zinc(II) iodide (ZnI₂), two-dimensional structure by MS2 → conduction band minimum below the vacuum level 4.0 eV
WMoS₃Se, two-dimensional structure, in-plane uniaxial ε = +1%, ⊥ shortest lattice translation by WC (remark: doubtful) → conduction band minimum below the vacuum level 4.3 eV
Hf2S3Se, sheet by HSE06 → conduction band minimum below the vacuum level 4.9 eV
ScGeBiTe₄, two-dimensional structure by r2SCAN (remark: doubtful) → conduction band minimum below the vacuum level 5.0 eV
CdSn5O6, sheet, +0.8% biaxial strain in its plane by LDA (remark: doubtful) → conduction band minimum below the vacuum level 3.6 eV
InSiTe₃, two-dimensional structure, biaxial strain ε∥ = -1.5% by r2SCAN → conduction band minimum below the vacuum level 4.3 eV
GaB₃N₂P₂, two-dimensional structure, in-plane uniaxial ε = -1%, ⊥ shortest lattice translation by HSE06 (remark: doubtful) → conduction band minimum below the vacuum level 3.2 eV
Zr3S4Se2, sheet by PBEsol → conduction band minimum below the vacuum level 5.3 eV
Sb₄SSeTe₄, two-dimensional structure, uniaxially strained by +2% along a shortest lattice vector, transverse dimensions unchanged by HSE06@PBE (remark: doubtful) → conduction band minimum below the vacuum level 4.1 eV
Sn₄Se₃Te, two-dimensional structure, fixed Ge₄Se₃Te cell by HSEsol (remark: doubtful: the cells may differ in a second way, such as a distortion that only some of them made, so their differences needn't come from the stated change) → conduction band minimum below the vacuum level 3.3 eV
ScAlCl6, sheet, +0.75% biaxial strain in its plane by LDA → conduction band minimum below the vacuum level 4.6 eV
lanthanum(III) iodide (LaI₃), two-dimensional structure by PBEsol → conduction band minimum below the vacuum level 3.8 eV
ZrSnS2Se2, sheet, +1% biaxial strain in its plane by r2SCAN (remark: doubtful) → conduction band minimum below the vacuum level 6.3 eV
C₃NH₅Br, two-dimensional structure by HSE06 → conduction band minimum below the vacuum level 2.2 eV
CoCrS₂Br₂, two-dimensional structure, uniaxial strain of -2% parallel to the shortest primitive vector by HSE06 → conduction band minimum below the vacuum level 5.2 eV
SnS2, sheet by LDA → conduction band minimum below the vacuum level 5.4 eV
SnPbSe2, sheet, on the lattice of SnHgSe2 by PBEsol (remark: doubtful) → conduction band minimum below the vacuum level 5.1 eV
ScSbSe₃, two-dimensional structure, biaxial strain ε∥ = +1.6% by LDA (remark: doubtful) → conduction band minimum below the vacuum level 5.5 eV
zirconium nitride iodide (ZrNI), two-dimensional structure, fixed UNI cell by r2SCAN → conduction band minimum below the vacuum level 4.6 eV
PbFBr, two-dimensional structure, fixed PbFI cell by PBEsol → conduction band minimum below the vacuum level 4.2 eV
Sn2SeTe, sheet, +1.2% biaxial strain in its plane by HSE06 → conduction band minimum below the vacuum level 3.4 eV
Pb₂SeTe, two-dimensional structure by PBEsol (remark: doubtful) → conduction band minimum below the vacuum level 3.5 eV
Bi₂O₂ClBr, two-dimensional structure, biaxial strain ε∥ = +2% by HSE06 → conduction band minimum below the vacuum level 4.9 eV
indium(II) telluride (InTe), two-dimensional structure by LDA → conduction band minimum below the vacuum level 4.0 eV